Formula; Space group; Case; Functional; Remark; Result
orthorhombic Bi3B5O12; Pnma; germanium replacing boron, site 4c at 0.2 0.25 0.99, in the growth that favours it most; r2SCAN+rVV10 with HSE06 band edges; further charges may be stable; defect formation energy at the valence band maximum (q = +1) -1.49 eV
monoclinic KCu3Te2; C2/m; fluorine replacing tellurium, site 4i at 0.48 0 0.75, in the growth that favours it most; r2SCAN with HSE06 band edges; -; "defect formation energy at the valence band maximum (q = +1) 1.45 eV; defect formation energy at the valence band maximum (q = -1) 1.90 eV"